Calculated properties

Within r2SCAN+rVV10, tricarbonyl(trimethylenemethane)ruthenium adsorbed on a full inhibitor layer of trichloro(propyl)silane (bound by Si(nPr)Cl3 → SiC3H7Cl2* + Cl*; 1.7 per nm²) on bare TiN(100) (1.78 nm² cell) is found to have a shortest distance from the molecule's O to the surface's Ti of 2.33 Å, a height of the precursor's Ru above the undisturbed layer's top heavy atom of -0.2 Å and a net Bader charge of the adsorbed molecule of -0.04 e.